[DD-PBE0 on HSE06 geometries] diamond-cubic Ge, substitutional C atom adjacent to a substitutional N atom (C_Ge–N_Ge), at the measured lattice, charge 0, spin 1/2, about C3v symmetry, nucleus: Ge with 4 Ge at 2.44 to 2.45 Å, 6.4 Å from the atom with the most spin, mean of 3 alike (remark: the isotropic part lacks core polarization): isotropic hyperfine coupling A_iso of the ⁷³Ge nucleus = -1.53 MHz, anisotropic ⁷³Ge hyperfine coupling constant b (A∥ = a + 2b) = -0.67 MHz
[PBEsol on HSE06 geometries] rutile GeO₂ (space group #136), Ge-site Fe (Fe_Ge), charge 0, spin 1, about D2h symmetry, nucleus: Ge with 6 O at 1.87 to 1.91 Å, 2.86 Å from the atom with the most spin, mean of 2 alike (remark: the isotropic part lacks core polarization): isotropic hyperfine coupling A_iso of the ⁷³Ge nucleus = 4.54 MHz, anisotropic ⁷³Ge hyperfine coupling constant b (A∥ = a + 2b) = -0.09 MHz
[DD-PBE0 on HSE06 geometries] wurtzite AlN (space group #186), Al-site Ge adjacent to Al-site Ti (Ge_Al–Ti_Al), charge +1, spin 1/2, about Cs symmetry, nucleus: Ge with 4 N at 1.86 to 1.89 Å, part of the defect, 3.24 Å from the atom with the most spin (remark: the isotropic part lacks core polarization): isotropic hyperfine coupling A_iso of the ⁷³Ge nucleus = -19.4 MHz, anisotropic ⁷³Ge hyperfine coupling constant b (A∥ = a + 2b) = -0.79 MHz
[hybrid DFT (HSE06)] zinc-blende SiGe (space group F-43m), Ga on Si's site next to Ga on Si's site, an ordered alloy, charge -1, spin 1/2, about C2v symmetry, nucleus: Ge with 3 Si at 2.39 to 2.40 Å and 1 Ga at 2.45 Å, 3.92 Å from the atom with the most spin, mean of 2 alike (remark: the cell is far too small for this state; the isotropic part lacks core polarization): isotropic hyperfine coupling A_iso of the ⁷³Ge nucleus = -8.17 MHz, anisotropic ⁷³Ge hyperfine coupling constant b (A∥ = a + 2b) = -3.68 MHz